{"compound": "amorphous InGaZnO4", "system": "O atom (bonded to 1 In, 1 Ga and 1 Zn; 3.32 Å from the defect) at an O vacancy holding one H (charge +1; as H on metal; the missing O was bonded to 2 In and 2 Zn; nearest metals Zn at 1.9 Å, In at 2.0 Å, In at 2.4 Å, Zn at 2.5 Å and Zn at 3.8 Å)", "method": "LAK on r²SCAN geometries", "remark": "such values missed their lab check; a learned potential made the glass; the sign means little, as η is near 1", "quadrupole coupling C_Q of ¹⁷O [MHz]": 3.74}